First-principles data

- O substituting for N in a stack of orthorhombic Hf0.5Zr0.5O2 sandwiched between TiN(111) electrodes, 1.2 Å inside the electrode from interface 1, at a site bonded to 6 Ti, 6.3×10¹³ per cm²: DFT (r2SCAN) (remark: one site in one model) shortest bond distance from the O atom, to a neighboring Ti 2.13 Å, q_B(O), the net Bader charge -1.48 e